DFT results

[r2SCAN+rVV10] slab model of the monoclinic ZrO₂ (001) surface (P21/c, free-standing, 4 cation layers), with 2 H2O taken up on each face per 27 Å² cell (remark: not checked against measurements; sensitive to the arrangement of H; the k-mesh can miss a band edge): ionization energy averaged over both surfaces = 6.51 eV, EA (average of both surfaces) = 2.22 eV, theoretical VBM–CBM gap (counting any surface states) = 4.28 eV
[one-shot HSE06 on r2SCAN+rVV10 orbitals and geometries] slab model of the orthorhombic Pca21 Hf₀.₅Zr₀.₅O₂ (011) surface (free-standing, 8 cation layers), polar axis c, Hf and Zr in alternate planes, with 1 × (F⁻ added on the positive face and O replaced by F on the negative face) per 37 Å² cell (remark: this method missed its lab check; the k-mesh can miss a band edge): IP (bulk VBM, P⁺ surface) = 9.38 eV, bulk-referenced IP on the negative side of the polarization = 7.34 eV
[r2SCAN+rVV10] a free-standing (111) film of 8 cation layers cut from polar orthorhombic (Pca21) HfO2, polar axis c, with 1 × (F⁻ added on the positive face and O replaced by F on the negative face) per 45 Å² cell (remark: the same calculation in HSE06 missed its lab check; the k-mesh can miss a band edge): IP (bulk VBM, P⁺ surface) = 8.04 eV, bulk-referenced IP on the negative side of the polarization = 7.18 eV
[r2SCAN+rVV10] a free-standing (100) film of 2 cation layers cut from θ (C2/m) Al2O3, indexed on a 11.8 × 2.9 × 5.6 Å cell, bare (remark: the same calculation in HSE06 missed its lab check; the k-mesh can miss a band edge): ionisation potential from the bulk valence band maximum averaged over the two faces = 7.11 eV
[r2SCAN+rVV10] free-standing TiO₂(101) thin film (rutile, P42/mnm, 6 cation layers), 2×1 cell, with 5 H2O taken up on each face per 50 Å² cell (remark: the same calculation in HSE06 missed its lab check; some molecules are loosely bound and turn easily; sensitive to the arrangement of H; the k-mesh can miss a band edge): ionisation energy from the bulk band edge (face with the higher vacuum level) = 6.13 eV, bulk-referenced ionization potential on the side with the lower vacuum level = 5.86 eV